Simulation summary

[HSE06] FeMoS₄Cl (P4/nmm) (remark: doubtful: it includes the strain energy of another functional's geometry): E_form = -0.31 eV/atom
[PET-OMAD-S (machine-learned potential)] Au₃BiTe₄ (C2/m): E_form = -0.06 eV/atom
[rev-vdW-DF2] PtPd2Se6 (C2/m) (remark: doubtful: it includes the strain energy of another functional's geometry): E_form = -0.32 eV/atom
[MACE-MPA-0 (machine-learned potential)] Mn₅Ga₂C₃ (R3̄m): E_form = -0.14 eV/atom
[PET-MAD-S 1.6+D3(BJ) (machine-learned potential)] Be₂Zn₃Se₅ (R3m): E_form = -0.85 eV/atom
[PET-OMat-S (machine-learned potential)] Ti₄Ir₃ (R3̄): E_form = -0.79 eV/atom
[OFR2] CeAu2Ga2 (I4/mmm): E_form = -0.61 eV/atom
[r2SCAN] KHf₂PbSe₆ (C2/c): E_form = -1.18 eV/atom
[LDA] cubic perovskite CdTiO3 (Pm-3m) (remark: doubtful: it includes the strain energy of another functional's geometry): E_form = -2.34 eV/atom [expt.: CdTiO3 (α): formation enthalpy = -294.42 kcal/mol, or -2.5535 eV/atom (298 K)]
[r2SCAN] Na₂TlPSe₄ (I4̄2m): E_form = -0.73 eV/atom
[HSE06] Ru₂Pt₄CoCu (C222) (remark: doubtful): E_form = -0.07 eV/atom
[PET-OMat-S (machine-learned potential)] Na₂K₂ZnBi₂ (R3̄m): E_form = -0.29 eV/atom
[PBEsol] La₂Zn₂Cu (C2/m): E_form = -0.25 eV/atom
[HSE06] NbSn2S6 (R-3) (remark: doubtful: it includes the strain energy of another functional's geometry): E_form = -0.58 eV/atom
[optB88-vdW] MoNi₃ (Pm3̄n): E_form = -0.07 eV/atom
[PBEsol] Nb₃Al₂ (P4/mbm): E_form = -0.26 eV/atom